DFT results

CH3C(O)CHCHCHCHCH* → CH2C(O)CHCHCHCHCH* + H* on Mo(110) by RPBE//rev-vdW-DF2 => activation barrier relative to the adsorbed reactant 0.96 eV